Computed values

crystal; case; method; remark; result
sapphire (Al2O3); O_i center, lowest-energy configuration for each charge state; DD-r2SCAN; "the supercell may bias an open shell's anisotropy; not checked against measurements"; "lowest eigenvalue of the elastic dipole tensor in charge state +1, with the Fermi level at the VBM (positive for lattice expansion) 9.4 eV; middle eigenvalue of the elastic dipole tensor, charge state +1, EF at the valence band maximum (positive for lattice expansion) 12.4 eV; largest principal elastic dipole component, q = +1, Fermi level referenced to and set at the VBM (positive sign for lattice dilation) 28.4 eV"
Ta substituting for one Pt atom at a depth of 4.0 Å in Si-terminated PtSi(011); axes chosen so that b < a < c; r2SCAN+rVV10 on rescaled rev-vdW-DF2 geometries; the same calculation in rev-vdW-DF2 missed its lab check on pure metals; Ta-for-Pt substitution energy vs. solid tantalum and platinum 1.18 eV
the aqueous cleavage of the Si-O bond of Si(OH)3-OGe(OH)3 (a cluster model of SiGe's oxide) by water; 3 further explicit waters, in pure water, associative path; ωB97M-V/SMD//B3LYP-D4; this method missed its lab check; "gas-phase electronic term ΔE‡_gas of the Gibbs energy of activation at 25 °C -9.2 kJ mol⁻¹; continuum solvation contribution to the Gibbs energy of activation at 25 °C 22.8 kJ mol⁻¹; ΔZPE‡ at 25 °C 8.6 kJ mol⁻¹; thermal enthalpy term in the activation free energy at 25 °C -9.3 kJ mol⁻¹; entropic contribution (−TΔS‡) to the Gibbs free energy of activation at 25 °C 66.7 kJ mol⁻¹"
β-Si3N4(0001) surface with 6.0 NH2 and 6.0 NH groups per nm²; "surface N atom (bonded to 2 H and Si, and to F of the adsorbate; donating an H bond to F; level with the adsorbate-free surface's top heavy atom) beside reacted ClF3 (split into ClF2 (with no bond to the surface) and F (on N)), surface coverage 0.67 nm⁻²"; r2SCAN+rVV10; other products may be lower; "min. N-H bond distance 1.03 Å; largest bonded N–H distance 1.09 Å; N–Si bond length 1.89 Å; substrate–adsorbate bond distance d(N–F) 1.43 Å; H···F distance of the donated hydrogen bond 1.43 Å"
Pd adatom on freestanding monolayer 1T-SnS2; -; rev-vdW-DF2; not checked against measurements; neutral defect formation energy referenced to fcc Pd 0.58 eV
Si3Ge (P-4m2) with As on 6.25% of the Ge sites (7.5×10²⁰ cm⁻³); ordered alloy, periodic array of neutral dopants, at the undoped r2SCAN lattice, no spin-orbit coupling; LAK on r2SCAN geometries; not checked against measurements; "rigid-band Fermi level above the CBM of the pristine host at the same electron density 0.365 eV; DOS(EF) of the pristine host under equivalent rigid-band electron doping 4.4e+21 per eV per cm³"
the reaction N2* → 2 N* on Ni/Si-terminated NiSi(010) (axes b < a < c); -; r2SCAN+rVV10//rev-vdW-DF2; not checked against measurements; surface reaction energy ΔE, each adsorbate in its own cell -2.00 eV
gas-phase reaction Ru(Me-amd)2 + H2O → Ru(OH)(Me-amd) + HMe-amd; Me-amd: N,N'-dimethylacetamidinato; ωB97M-V//PBE0-D3(BJ); not checked against measurements; "ΔH(298 K) of reaction 124.6 kJ mol⁻¹; Gibbs free energy of reaction at 298 K and 1 bar 111 kJ mol⁻¹; Gibbs free energy of reaction at 500 K and 1 bar 100 kJ mol⁻¹; Gibbs free energy of reaction at 700 K and 1 bar 87 kJ mol⁻¹"
the gas-phase dissociation CF2CFCF2⁺ → C2F3⁺ + CF2; parent molecule: pentafluoroallyl radical; ωB97M-V//ωB97X-D3(BJ); "not checked against measurements; a ground state's spin is unsure"; 0 K dissociation energy 5.40 eV
heavily doped Si (Fd-3m) with B substituting for 0.463% of the host atoms (2.3×10²⁰ cm⁻³); periodic neutral impurities, r2SCAN lattice of the undoped host, spin-orbit coupling neglected; TASK on r2SCAN geometries; not checked against measurements; "rigid-band EV − EF of the undoped host at the same hole density 0.133 eV; N(EF) of the undoped host with rigid bands at the same hole concentration 2.7e+21 per eV per cm³"
a-InGaO (In:Ga = 1:2); "O atom (neighbours Ga at 1.91 Å (which has 4 O), In at 2.18 Å (5 O), In at 2.27 Å (6 O), In at 2.42 Å (4 O); 3.4 Å from the defect) at an O vacancy (charge +1; the missing O was bonded to 1 In and 2 Ga; nearest metals In at 2.1 Å, Ga at 2.3 Å, Ga at 2.4 Å, In at 3.1 Å and Ga at 3.5 Å)"; HSE06 on r2SCAN geometries; "a learned potential made the glass; this form is never the stable one in HSE06"; "atomic s spin population ρs in the PAW sphere 0.008 electrons; p spin population ρp inside the atom's PAW sphere 0.052 electrons"
Si(100)-(2×1), with one H on each dimer atom; "reaction Si-H* + MoCl5 → Si-MoCl4* + HCl at a full inhibitor layer of butylphosphonic acid (bound by BuPO3H2 + H* → PC4H10O3* + H2; 5.1 per nm²), 1.18 nm² cell, gas at 10 Pa"; transition-state theory on r2SCAN+rVV10; "not checked against measurements; a surface atom is drawn up, over an unknown barrier; from a constrained structure, not a true saddle; its electronic state is in doubt; other bonds change too; with estimated vibrations"; "log10(ν / s⁻¹) of the reaction out of the adsorbed state at 400 °C 12.7; log10 k_fwd (k_fwd in s⁻¹, adsorbed reactant) at 400 °C -18.0"